Computed values

Q: What does LAK on r2SCAN geometries give for an O atom (bonded to 1 In and 2 Zn; 3.63 Å from the defect) at an O vacancy holding one H (charge -1; as H on metal; the missing O was bonded to 4 In; nearest metals In at 1.7 Å, In at 2.2 Å, In at 2.3 Å, In at 2.6 Å and In at 3.7 Å) in amorphous In-Ga-Zn oxide (In:Ga:Zn = 5:1:6) (remark: such values missed their lab check; a learned potential made the glass; it may ionize in a larger cell; metals trap two of the electrons, and in HSE06 such forms are almost never as stable as charge +1)?
A: The ¹⁷O QCC (C_Q) is 2.72 MHz.

Q: What does PW6B95-D3(BJ)//ωB97X-D3(BJ) give for the gas-phase reaction HF + Si(OH)3(Si(OH)3) → SiH(OH)3 + SiF(OH)3 (second reactant: a molecular model of an oxygen vacancy, which is an Si-Si bond; surface modeled: silica) (remark: not checked against measurements)?
A: The activation enthalpy at 298 K relative to the separated reactants on the singlet surface is 97.6 kJ mol⁻¹.

Q: What does r2SCAN meta-GGA give for slip by 1/2[1-10] on the (111) plane in gallium monoarsenide [F-43m, no. 216] (shuffle-set slip, in-plane biaxial strain of +2% (positive = tensile)) (remark: not checked against measurements)?
A: The unstable stacking fault energy γ<sub>usf</sub> with in-plane relaxation also allowed is 1276 mJ/m² and the fractional slip displacement at the energy maximum, with lateral as well as normal relaxation is 0.5.

Task: estimate the rev-vdW-DF2 result for an ordered monolayer of the thiol C8H18S (R-SH → RS* + H*, R = octyl, H* on a surface anion) on bare monoclinic WO3(001) (1.84 molecules per nm², 1 per cell) (remark: this kind of calculation missed its lab check; such changes were mostly too negative; protons moved, so the layer isn't quite the equation's product).
Answer: Φ<sub>coated</sub> − Φ<sub>uncoated</sub> (step in E<sub>vac</sub> at zero band bending) -1.21 eV